DFT results

* Ta2Al [I4/mmm]: r²SCAN (remark: without LO-TO splitting) highest zone-center phonon 308 cm-1